{"compound": "hexagonal YCdGe", "space_group": "P-62m", "method": "GGA-PBE", "calculated band gap [eV]": 0.00}
{"compound": "orthorhombic Cs2PtAs2", "space_group": "Cmcm", "method": "DD-r2SCANH with spin-orbit coupling", "calculated band gap [eV]": 1.52}
{"compound": "hexagonal LaFeNi4", "space_group": "P6222", "method": "r²SCAN", "volume [Å³ per atom]": 14.4}
{"compound": "Ce3AlCl3", "space_group": "Pm-3m", "method": "r²SCAN", "formation energy [eV per atom]": -1.66}